Simulation summary

Crystal & System & Functional & Remark & Result \\
\hline
O-deficient site (V_O) with added S close to the a-HfO2/a-SiO2 interface & at a depth of 0.3 Å in amorphous HfO2 from interface 1 & r2SCAN & one site in one model; a lower structure may be missing; not checked against measurements & E_b(S) at E_F = midgap of a-HfO2 (vs. free S atom, E_b > 0 means bound) 4.73 eV \\
an O vacancy with added S near the interface of amorphous ZrO2 on amorphous Al2O3 & 0.1 Å into the amorphous Al2O3 from interface 1 & HSE06 & one site in one model; includes a wider rearrangement of the stack; a lower structure may be missing; not checked against measurements & binding energy with respect to atomic S (positive = exothermic binding), q = +2 → +2 1.30 eV; E_b(S) at E_F = midgap of a-ZrO2 (vs. free S atom, E_b > 0 means bound) 1.93 eV \\